Compound; Symmetry; Functional; E_f [eV atom⁻¹]; observed
magnesium selenate (MgSeO4); I-4, tetragonal; MACE-MPA-0+D3(BJ) (machine-learned potential); -1.55; MgSeO4 (phase not stated): formation enthalpy -968.51 kJ/mol (298 K)
Co2Ru3Mo; P-6m2, hexagonal; SevenNet-0 (machine-learned potential); 0.08; -
Sr2IrNiO6; Fm-3m; DFT-HSE06; -1.79; -
Ca6Se3O2; C2/m; DFT-r2SCAN; -2.22; -